First-principles data

YAl4BN6 [P3m1], P = 6 GPa
functional: DFT (LDA)
hole mass (harmonic mean over directions): 1.017 m_e

InAlN2 [P3m1]
functional: DFT-PBE
hole mass (harmonic mean over directions): 0.439 m_e

Sc3AlO6 [R3]
functional: WC
remark: doubtful
hole mass (harmonic mean over directions): 1.236 m_e

ZrTiCl8 [P2]
functional: DFT (LDA)
remark: doubtful
hole mass (harmonic mean over directions): 1.325 m_e

MgHgCd3S5 [R3m]
functional: DFT-r2SCAN
hole mass (harmonic mean over directions): 0.367 m_e

LaInO3 [P3m1]
functional: rSCAN
remark: doubtful
hole mass (harmonic mean over directions): 1.657 m_e

Cd3Mg2Se4Te [Cm]
functional: DFT-PBE
remark: doubtful
hole mass (harmonic mean over directions): 0.315 m_e

WMoTe4 [P-6m2]
functional: revPBE
remark: doubtful
hole mass (harmonic mean over directions): 0.544 m_e